First-principles data

ordered Al0.8In0.2P0.4Sb0.6 (Imm2, #44), uniaxial [001] strain of +0.75% | WC (remark: doubtful) | electron effective mass m* 0.38 m₀
Rb2LaYTe4 (P2/m) | DFT-HSE06 (remark: doubtful) | electron effective mass m* 0.50 m₀
ordered Co2Si0.5Ge0.5 (Pmc21, #26), at the lattice parameters of Ru4SiGe | MACE-MPA-0 (machine-learned potential) | bulk modulus B 56 GPa
Zr3VO (Cmcm, #63), without spin polarization | DFT-HSE06 | calculated bandgap 0.00 eV
Ni2In (Fd-3m) | DFT-HSE06 (remark: doubtful: it includes the strain energy of another functional's geometry) | enthalpy of formation 0.02 eV atom⁻¹
ZnGa3AsTe4 (P1, #1) | PET-OMAD-S (machine-learned potential) | atomic volume 27.9 Å³/atom
KFeSe2 (C2/c, #15), (001) biaxial strain, ε = -1.5% | DFT-r2SCAN | total magnetic moment per atom 0.00 Bohr magnetons per atom
Cs2ZrClBr5 (I4mm, #107) | PET-MAD-S 1.6 (machine-learned potential) | bulk modulus B 11 GPa
Sr4Sn3O10 (I4/mmm, #139), (100) biaxial strain, ε = +2.4% | AM05 | calculated bandgap 1.44 eV
Ce4Pt3Au (Pmm2), on the lattice of La4Pt3Au | DFT-PBEsol | mean NN distance 2.971 angstrom | mean bond length between the Ce site and its 7 nearest neighbours 3.090 angstrom
VPtSe3Te (Pm, #6) | r2SCAN+D3(BJ) | a-axis length 5.994 angstrom | b lattice parameter 3.679 angstrom | c-axis length 6.048 angstrom | ρ 7.610 g/cm3 | mean NN distance 2.483 angstrom | lattice angle β of the conventional cell 92.47 deg
CoAg5 (Cmmm) | DFT-PBEsol (remark: not the ground state) | bulk modulus B 126 GPa